Calculated properties

- As2BaRuTa (I-4m2), aluminum-on-arsenic substitution (Al_As), 1 in every 10 substituted: DFT-PBEsol density of states N(E) averaged over approximately E_F ± 0.4 eV 0.481 states/eV per atom
- Se3TaTeW (Imm2): hybrid DFT (HSE06) density of states N(E) averaged over approximately E_F ± 0.4 eV 0.348 states/eV per atom
- Hf3IrSb2Zr3 (P31m): hybrid DFT (HSE06) density of states N(E) averaged over approximately E_F ± 0.4 eV 0.513 states/eV per atom
- S4Se4Sn3W (Cm), neutral selenium-site vacancy (V_Se) (site 3 of 3), periodic cell with 24 atoms: DFT-PBEsol density of states N(E) averaged over approximately E_F ± 0.4 eV 0.386 states/eV per atom
- CdCu4Yb (F-43m), neutral hydrogen interstitial defect (H_i), periodic cell with 24 atoms: v2-sregTM (remark: doubtful) density of states N(E) averaged over approximately E_F ± 0.4 eV 0.439 states/eV per atom
- MgYNiCu (F-43m), neutral Mg-on-Cu antisite, 32-atom cell: rMS-RPBEl density of states N(E) averaged over approximately E_F ± 0.4 eV 0.673 states/eV per atom
- BMgPdRh2 (P4/mmm): hybrid DFT (HSE06) density of states N(E) averaged over approximately E_F ± 0.4 eV 0.607 states/eV per atom
- Co2PtNi2Al3 (Cmmm), neutral Ni-on-Pt antisite, 32-atom cell: DFT-PBEsol density of states N(E) averaged over approximately E_F ± 0.4 eV 0.881 states/eV per atom
- AlNb3V8 (P3m1), tantalum-on-vanadium substitution (Ta_V) (site 2 of 4), 1 in every 24 substituted: hybrid DFT (HSE06) density of states N(E) averaged over approximately E_F ± 0.4 eV 0.790 states/eV per atom
- Nb5Te4 (I4/m): LAK density of states N(E) averaged over approximately E_F ± 0.4 eV 0.562 states/eV per atom
- Z-phase CrNNb, selenium-on-nitrogen substitution (Se_N), 1 in every 8 substituted: hybrid DFT (HSE06) density of states N(E) averaged over approximately E_F ± 0.4 eV 0.284 states/eV per atom
- AgCu (R-3m), zinc-on-copper substitution (Zn_Cu), 1 in every 16 substituted: DFT (r2SCAN) density of states N(E) averaged over approximately E_F ± 0.4 eV 0.288 states/eV per atom